Simulation summary

polar orthorhombic (Pca21) Hf0.5Zr0.5O2 with Ca on 3.12% of the cation sites and compensating vacancies on 1.56% of the O sites, (111) film at -2% biaxial strain, one quasi-random Zr16Hf15CaO63 cell, single domain, axis 1 the long one and 3 along the polarization as counted from fluorite by DFT-r2SCAN (remark: not checked against measurements) → d33,f (clamped film, out-of-plane) -4.07 pm/V
La-substituted wurtzite GaN (33.3% cation-site substitution), (0001) film at +3% biaxial strain, one quasi-random Ga32La16N48 cell, single domain by DFT-PBEsol (remark: the same calculation in r2SCAN+rVV10 missed its lab check) → d33,f (clamped film, out-of-plane) 6.84 pm/V
polar o-ZrO2 with 6.25% of the cations replaced by Y and 1.56% of the O sites left vacant as compensation, (001) film at -3% biaxial strain, one quasi-random Zr30Y2O63 cell, single domain, axis 1 the long one and 3 along the polarization as counted from fluorite by r2SCAN+rVV10 (remark: not checked against measurements; functionals disagree widely) → d33,f (clamped film, out-of-plane) -1.58 pm/V
polar orthorhombic (Pca21) Hf0.5Zr0.5O2 with La on 6.25% of the cation sites and compensating vacancies on 1.56% of the O sites, (001) film at 0% biaxial strain, one quasi-random Hf15Zr15La2O63 cell, single domain, axis 1 the long one and 3 along the polarization as counted from fluorite by r2SCAN+rVV10 (remark: not checked against measurements) → d33,f (clamped film, out-of-plane) -4.35 pm/V
polar orthorhombic Hf0.5Zr0.5O2 (space group Pca2₁), (111) film at 0% biaxial strain, one quasi-random Hf16Zr16O64 cell, single domain, axis 1 the long one and 3 along the polarization as counted from fluorite by DFT-r2SCAN (remark: not checked against measurements) → d33,f (clamped film, out-of-plane) -2.38 pm/V
Mg-substituted wurtzite ZnO (16.7% cation-site substitution), (0001) film at -1% biaxial strain, one quasi-random Zn40Mg8O48 cell, single domain by DFT (LDA) (remark: the same calculation in r2SCAN+rVV10 missed its lab check) → d33,f (clamped film, out-of-plane) 5.03 pm/V
wurtzite AlN with Ca on 8.33% of the cation sites and Zr on 8.33% of the cation sites, (0001) film at +1% biaxial strain, one quasi-random Al40Ca4Zr4N48 cell, single domain by DFT (LDA) (remark: the same calculation in r2SCAN+rVV10 missed its lab check) → d33,f (clamped film, out-of-plane) 8.85 pm/V
La-substituted wurtzite Al0.75Sc0.25N (16.7% cation-site substitution), (0001) film at 0% biaxial strain, one quasi-random Al28Sc12La8N48 cell, single domain by DFT-r2SCAN (remark: the same calculation in r2SCAN+rVV10 missed its lab check) → d33,f (clamped film, out-of-plane) 9.01 pm/V
o-ZrO2 (Pca2₁, polar) with 1.56% of O sites vacant and uncompensated, (111) film at 0% biaxial strain, Zr32O63 cell, single domain, axis 1 the long one and 3 along the polarization as counted from fluorite by DFT-r2SCAN (remark: not checked against measurements) → d33,f (clamped film, out-of-plane) -2.33 pm/V
wurtzite Al0.75Sc0.25N with Y on 8.33% of the cation sites, (0001) film at -3% biaxial strain, one quasi-random Al32Sc12Y4N48 cell, single domain by DFT-PBEsol (remark: the same calculation in r2SCAN+rVV10 missed its lab check) → d33,f (clamped film, out-of-plane) 6.49 pm/V
La-substituted wurtzite Al0.67Sc0.33N (8.33% cation-site substitution), (0001) film at +1% biaxial strain, one quasi-random Al28Sc16La4N48 cell, single domain by r2SCAN+rVV10 (remark: this method missed its lab check) → d33,f (clamped film, out-of-plane) 13.33 pm/V
o-ZrO2 (Pca2₁, polar) with 3.12% of O sites vacant and uncompensated, (001) film at -2% biaxial strain, Zr32O62 cell, single domain, axis 1 the long one and 3 along the polarization as counted from fluorite by DFT (LDA) (remark: not checked against measurements) → d33,f (clamped film, out-of-plane) -4.49 pm/V
polar orthorhombic (Pca21) HfO2 with Mg on 3.12% of the cation sites and compensating vacancies on 1.56% of the O sites, (001) film at +2% biaxial strain, one quasi-random Hf31MgO63 cell, single domain, axis 1 the long one and 3 along the polarization as counted from fluorite by r2SCAN+rVV10 (remark: not checked against measurements) → d33,f (clamped film, out-of-plane) -5.30 pm/V
polar orthorhombic (Pca21) HfO2 with Sr on 3.12% of the cation sites and compensating vacancies on 1.56% of the O sites, (111) film at -1% biaxial strain, one quasi-random Hf31SrO63 cell, single domain, axis 1 the long one and 3 along the polarization as counted from fluorite by DFT-PBEsol (remark: not checked against measurements) → d33,f (clamped film, out-of-plane) -2.81 pm/V
polar orthorhombic (Pca21) Hf0.5Zr0.5O2 with Be on 3.12% of the cation sites and compensating vacancies on 1.56% of the O sites, (111) film at +2% biaxial strain, one quasi-random Zr16Hf15BeO63 cell, single domain, axis 1 the long one and 3 along the polarization as counted from fluorite by DFT (LDA) (remark: not checked against measurements) → d33,f (clamped film, out-of-plane) 1.51 pm/V
charge-compensated Al/Ti co-doped polar orthorhombic HfO2 (Pca2_1) with Al on 12.5% and Ti on 6.25% of cation sites and vacancies on 3.12% of O sites, stress-free, one quasi-random Hf26Al4Ti2O62 cell, single domain, axis 1 the long one and 3 along the polarization as counted from fluorite by DFT (LDA) (remark: not checked against measurements) → thin-film piezoelectric coefficient d33,f along c, substrate-clamped -8.65 pm/V
Lu-substituted wurtzite GaN (8.33% cation-site substitution), (0001) film at +1% biaxial strain, one quasi-random Ga44Lu4N48 cell, single domain by r2SCAN+rVV10 (remark: this method missed its lab check) → d33,f (clamped film, out-of-plane) 3.77 pm/V
Gd-substituted wurtzite AlN (33.3% cation-site substitution), (0001) film at -1% biaxial strain, one quasi-random Al32Gd16N48 cell, single domain by DFT-PBEsol (remark: the same calculation in r2SCAN+rVV10 missed its lab check) → d33,f (clamped film, out-of-plane) 7.20 pm/V
(Ca, Ti)-codoped w-GaN with Ca on 16.7% and Ti on 16.7% of cation sites, (0001) film at -2% biaxial strain, one quasi-random Ga32Ca8Ti8N48 cell, single domain by DFT (LDA) (remark: the same calculation in r2SCAN+rVV10 missed its lab check) → d33,f (clamped film, out-of-plane) 3.00 pm/V
(Mg, Hf)-codoped w-AlN with Mg on 16.7% and Hf on 16.7% of cation sites, (0001) film at +1% biaxial strain, one quasi-random Al32Mg8Hf8N48 cell, single domain by r2SCAN+rVV10 (remark: this method missed its lab check) → d33,f (clamped film, out-of-plane) 13.26 pm/V
polar orthorhombic (Pca21) Hf0.5Zr0.5O2 with Al on 12.5% of the cation sites and F on 6.25% of the anion sites, stress-free, one quasi-random Hf14Zr14Al4O60F4 cell, single domain, axis 1 the long one and 3 along the polarization as counted from fluorite by DFT (LDA) (remark: not checked against measurements; a more distorted form of the stress-free polar phase is lower) → thin-film piezoelectric coefficient d33,f along c, substrate-clamped -4.29 pm/V
polar Pca2₁ phase of HfO2 with 6.25 cat.% Al and 6.25 cat.% V, stress-free, one quasi-random Hf28Al2V2O64 cell, single domain, axis 1 the long one and 3 along the polarization as counted from fluorite by DFT-PBEsol (remark: not checked against measurements) → thin-film piezoelectric coefficient d33,f along c, substrate-clamped -4.64 pm/V
polar o-HfO2 with 3.12% of the cations replaced by Ca and 1.56% of the O sites left vacant as compensation, (111) film at +1% biaxial strain, one quasi-random Hf31CaO63 cell, single domain, axis 1 the long one and 3 along the polarization as counted from fluorite by DFT-r2SCAN (remark: not checked against measurements) → d33,f (clamped film, out-of-plane) -1.65 pm/V
polar o-Hf0.5Zr0.5O2 with 6.25% of the cations replaced by Er and 1.56% of the O sites left vacant as compensation, (111) film at -2% biaxial strain, one quasi-random Hf15Zr15Er2O63 cell, single domain, axis 1 the long one and 3 along the polarization as counted from fluorite by DFT-r2SCAN (remark: not checked against measurements) → d33,f (clamped film, out-of-plane) -3.48 pm/V